{"compound": "antiparallel bilayer of GaSe-type AlS on H-MoTe2 midway between AbA BaaB and AbA CbbC stacking", "system": "atomic planes listed from the bottom, A/B/C for anions, layers strained to share one in-plane unit cell", "method": "optB86b-vdW", "remark": "not checked against measurements; sensitive to the choice of valence shells", "energy relative to AbA BaaB stacking [meV per unit cell]": 19.07, "distance from the top atomic plane of the lower layer to the bottom atomic plane of the upper layer [Å]": 3.482}
{"compound": "bilayer of GaSe-type Ga2SSe (Se-Ga-Ga-S from the bottom) on H-MoTe2 midway between AbA BaaB and AbA CbbC stacking", "system": "atomic planes listed from the bottom, A/B/C for anions, layers strained to share one in-plane unit cell", "method": "optB86b-vdW", "remark": "not checked against measurements; sensitive to the choice of valence shells", "energy relative to AbA BaaB stacking [meV per unit cell]": 21.98, "distance from the top atomic plane of the lower layer to the bottom atomic plane of the upper layer [Å]": 3.479}
{"compound": "antiparallel bilayer of GaS on H-MoTe2 in AbA CbbC stacking", "system": "atomic planes listed from the bottom, A/B/C for anions, layers strained to share one in-plane unit cell", "method": "rev-vdW-DF2", "remark": "not checked against measurements; sensitive to the choice of valence shells", "energy relative to AbA BaaB stacking [meV per unit cell]": 12.43, "distance from the top atomic plane of the lower layer to the bottom atomic plane of the upper layer [Å]": 3.342}